DFT results

Formula, Symmetry, Theory, L*, Redness (a*), CIELAB yellow-blue coordinate b*, Chroma in the CIE L*a*b* colour space
rhombohedral Ag2AlCa, R-3m, r2SCAN meta-GGA, 82, 7, 11, 13
monoclinic Al3Au2Ca2Ga, Cm, r2SCAN meta-GGA, 78, 3, -3, 4
tetragonal NPtScTi2, I4/mcm, r2SCAN meta-GGA, 77, 3, 9, 10
Cu2AuAl, P4/mmm, r2SCAN meta-GGA, 78, 5, -4, 6
hexagonal CaIr3Sn2, P6/mmm, r2SCAN meta-GGA, 81, 0.00, 14, 14
YB2C2, I4/mcm, r2SCAN meta-GGA, 54, 4, -8, 9
cubic CaMgPt4, F-43m, r2SCAN meta-GGA, 80, 0.00, 1, 1
Ti2WSn, P4/mmm, r2SCAN meta-GGA, 78, 1, 3, 4
orthorhombic BaPtSr2, Cmcm, r2SCAN+rVV10, 78, -3, 17, 17
monoclinic AsSc3Se2, C2/m, r2SCAN meta-GGA, 50, -1, -13, 13
tetragonal BaLa2Mg3, P4/mmm, r2SCAN meta-GGA, 80, -4, 3, 5
tetragonal Pt4Si, I4/m, r2SCAN meta-GGA, 80, 1, 9, 9